With PBEsol, we obtain for the (010) face of orthorhombic MgZr8 intermetallic (space group Cmcm, orthorhombic) a work function of 3.7 eV.

With r²SCAN, we obtain for the (010) face of beta-ZrSi a work function of 3.1 eV.

Calculations on the (130) face of orthorhombic hafnium titanium nitride (Hf2TiN2) (space group Immm, orthorhombic) with r²SCAN yield a work function of 3.0 eV.

With r²SCAN, we obtain for the (112) face of orthorhombic Ho2Co2Ga intermetallic (space group Immm, orthorhombic) a work function of 3.5 eV.

With r²SCAN, we obtain for the (105) face of tetragonal zirconium cobalt silicide (ZrCo2Si2) (space group I4/mmm, tetragonal) (no spin) a work function of 4.1 eV.

Calculations on the (01-15) face of rhombohedral MoCr7 intermetallic (space group R-3m, rhombohedral) (no spin) with r²SCAN yield a work function of 4.2 eV.

Calculations on the (11-20) surface of CoTe (space group P63/mmc) with r²SCAN+rVV10 yield a work function of 4.8 eV.

Calculations on the (021) face of orthorhombic tantalum telluride (TaTe5) (space group Cmcm, orthorhombic) with r²SCAN yield a work function of 4.5 eV.

With r²SCAN, we obtain for the (100) surface of Nb2Sn (space group P42/mnm) a work function of 4.3 eV.

With r²SCAN, we obtain for the (111) surface of Ta2Ge (space group I4/mcm) a work function of 4.1 eV.

Calculations on the (111) face of L21 CuAuZn2 with r²SCAN yield a work function of 4.4 eV.

With r²SCAN, we obtain for the (001) face of orthorhombic Pt2Al intermetallic (space group Pmma, orthorhombic) a work function of 4.7 eV.

Experiment gives SrRuO3 (perovskite, Pnma) a work function of 5.2 eV. With r²SCAN, we obtain for the (001) surface of SrRuO3 (space group Pnma) a work function of 4.3 eV.

With r²SCAN+rVV10, we obtain for the (102) face of tetragonal La4Zn3Bi8 intermetallic (space group I-42m, tetragonal) a work function of 4.0 eV.

Calculations on the (11-23) face of Mg2Ni3Si Laves phase (no spin) with r²SCAN yield a work function of 4.2 eV.

Calculations on the (100) face of tetragonal lanthanum palladium oxide (LaPd2O4) (space group I41/a, tetragonal) with r²SCAN yield a work function of 5.7 eV.